Formula  Symmetry  System  Theory  Remark  Result
orthorhombic Mn6Co5Ni(001) surface  Immm  18.0 Å film  HISS  doubtful: the cells may be in different spin or electronic states, so their differences needn't come from the stated change  DOS within ~0.2 eV of E_F 0.168 states/eV per atom; spin polarization ratio near the Fermi energy 25.37 %; largest local spin magnetic moment μ_spin 4.059 Bohr magnetons
tetragonal Nb5Ru3(110) surface  P4/mmm  11.2 Å film  WC  -  DOS within ~0.2 eV of E_F 1.021 states/eV per atom
Ta2PtPd4  C2/m  (100) surface, 13.3 Å film  DFT-PBEsol  -  DOS within ~0.2 eV of E_F 0.592 states/eV per atom
YSc4  I4/m  -  DFT-PBEsol  -  DOS within ~0.2 eV of E_F 1.765 states/eV per atom; G_Hill 24.42 GPa; polycrystalline Young's modulus (Hill) 63.15 GPa; elastic modulus C11 76.97 GPa; elastic modulus C12 33.95 GPa; elastic modulus C13 41.78 GPa
Ti2WNi  P4/mmm  (110) surface, 8.8 Å film  TM  -  DOS within ~0.2 eV of E_F 1.222 states/eV per atom
monoclinic La3Co2Ge4(010) surface  C2/m  8.3 Å film  BEEF-vdW  -  DOS within ~0.2 eV of E_F 0.918 states/eV per atom
TiVS3  P21/m  -  BEEF-vdW  -  DOS within ~0.2 eV of E_F 0.608 states/eV per atom
Be2Re  P63/mmc  (10-10) surface, 3.8 Å film  DFT-HSE06  -  DOS within ~0.2 eV of E_F 0.271 states/eV per atom
Nb4Sn3  I4/mmm  (101) surface, 7.0 Å film  HISS  -  DOS within ~0.2 eV of E_F 0.421 states/eV per atom
tetragonal Ba2RhPdGa(101) surface  P4/nmm  8.5 Å film  vdW-DF2  -  DOS within ~0.2 eV of E_F 0.610 states/eV per atom
TaAlSi  P3212  (0001) surface, 11.2 Å film  DFT-HSE06  -  DOS within ~0.2 eV of E_F 0.278 states/eV per atom
AuCuIn  I4/mmm  (001) surface, 13.6 Å film  rMS-RPBEl  -  DOS within ~0.2 eV of E_F 0.329 states/eV per atom
Pt2AgZn2  -  (100)-cut slab, about 7 Å thick (on the ordered crystal's own axes)  DFT-PBEsol  -  DOS within ~0.2 eV of E_F 0.302 states/eV per atom
orthorhombic Ra2AuO3(001) surface  Immm  13.4 Å film  DFT-HSE06  -  DOS within ~0.2 eV of E_F 0.060 states/eV per atom
MnAu3  -  (100)-cut slab, about 8 Å thick, with Ag for the outermost Au  HSE12s  -  DOS within ~0.2 eV of E_F 0.376 states/eV per atom; largest local spin magnetic moment μ_spin 4.675 Bohr magnetons
orthorhombic InPd4Sb3  Imm2  -  DFT-r2SCAN  -  DOS within ~0.2 eV of E_F 0.422 states/eV per atom
cubic NbGe(001) surface  P2_13  10.2 Å film  r2SCAN+SOC  -  DOS within ~0.2 eV of E_F 0.438 states/eV per atom
hexagonal Zr3IrNi2Zn3(10-10) surface  P-62m  6.1 Å film  DFT-PBEsol  -  DOS within ~0.2 eV of E_F 1.080 states/eV per atom
Sc2RhGa3  P63/mmc  (10-10) surface, 13.6 Å film  r2SCAN+rVV10  -  DOS within ~0.2 eV of E_F 0.497 states/eV per atom
orthorhombic Sc3Pt2Al(100) surface  Immm  3.5 Å film  DFT-PBEsol  -  DOS within ~0.2 eV of E_F 0.993 states/eV per atom
Pd4Cu3Ga2  -  (10-10)-cut slab, about 7 Å thick (on the ordered crystal's own axes), with Ag for the outermost Cu  DFT-PBEsol  -  DOS within ~0.2 eV of E_F 0.391 states/eV per atom
trigonal InB2P2As  P3m1  -  DFT (LDA)  -  DOS within ~0.2 eV of E_F 0.171 states/eV per atom
Zr3Pt3ZnAl2  -  (010) film, about 12 Å thick ({10-10} on the underlying hexagonal axes)  DFT-HSE06  -  DOS within ~0.2 eV of E_F 0.471 states/eV per atom
rhombohedral ScVO3  R-3  -  DFT-PBEsol  -  DOS within ~0.2 eV of E_F 0.564 states/eV per atom; spin polarization ratio near the Fermi energy 99.99 %; G_Hill 56.52 GPa; polycrystalline Young's modulus (Hill) 155.3 GPa; elastic modulus C11 286.3 GPa; elastic modulus C12 210.0 GPa